{"compound": "am-SiO2 with a surface concentration of 4.1 Si-CH3 moieties per nm²", "system": "F atom (bonded to Si of the surface) of reacted hexafluorobutadiene (split into C5H3F5 (with CH3 from the slab, with no bond to the surface) and F (on Si)), 0.69 nm⁻² coverage", "method": "HSE06 ΔSCF on r2SCAN+rVV10 geometries", "remark": "its lab check passed, but had no case like this; one small patch, and a learned potential made the glass; other products may be lower", "F 1s binding energy (referenced to the vacuum level of the adsorbate-free surface, calibrated to one measured line) [eV]": 692.31}
{"compound": "IGZO", "space_group": "R3m, rhombohedral", "system": "tin on the zinc site (SnZn), ordered structure, +2 charge state", "method": "r2SCAN", "Sn–O distance to the 3 nearest O neighbors [angstrom]": 1.99, "longitudinal force constant ΦL(Sn–O) for the 3 O atoms nearest to Sn [eV/Å²]": 14.7, "interatomic distance r(Sn–O) to the 4th closest O atom [angstrom]": 1.99, "k_stretch(Sn–O) for the 4th nearest O [eV/Å²]": 13.4, "interatomic distance r(Sn–O) to the 5th closest O atom [angstrom]": 2.27, "k_stretch(Sn–O) for the 5th nearest O [eV/Å²]": 1.1}
{"compound": "AlH(acac)(ads) → AlH(ads) + acac(ads) on Mo(110)", "system": "acac: acetylacetonate", "method": "harmonic transition-state theory on RPBE//rev-vdW-DF2", "remark": "DFT didn't follow the whole path", "base-10 logarithm of the forward reaction rate constant in s⁻¹ at 200 °C": 6.9, "base-10 logarithm of the forward reaction rate constant in s⁻¹ at 300 °C": 8.1, "base-10 logarithm of the forward reaction rate constant in s⁻¹ at 400 °C": 9.0, "log10 of the reverse reaction rate per site in s⁻¹ at unit coverages and 300 °C": 8.4}
{"compound": "Ru(0001) (clean surface)", "system": "Cl atom (bonded to 3 Ru of the surface; one of 2 alike) of reacted SOCl2 (split into OS (on Ru) and 2 × Cl (on Ru)), 0.99 nm⁻² coverage", "method": "PBEsol ΔSCF on r2SCAN+rVV10 geometries", "remark": "other products may be lower", "BE(Cl 2p3/2) relative to the Fermi edge with single-line experimental calibration [eV]": 198.94}
{"compound": "monoclinic HfO2", "space_group": "P21/c", "system": "Mg on Hf's site next to interstitial H, charge -1, C1 symmetry, local vibrational mode: the 3rd highest of 3, a bend or wag of H across its bond to O", "method": "r2SCAN", "remark": "may lie within the host's longitudinal optical band", "fraction of the mode's kinetic energy localized on the defect's H atom": 0.48, "normalised kinetic energy distribution (KED) weight of the O atom contributing more to the mode out of 2 nearby": 0.21, "squared amplitude of the normalized mass-weighted eigenvector on a nearby O atom (smaller value of 2 such atoms)": 0.10, "normalized kinetic energy distribution (KED) weight in the mode for a neighboring O atom 0.99 Å away from the defect's H": 0.06}